Calculated properties

Task: estimate the r2SCAN meta-GGA result for Ca2NbO4 (Pbam).
Answer: shear modulus of elasticity 62 GPa and Young's modulus (Y) 160 GPa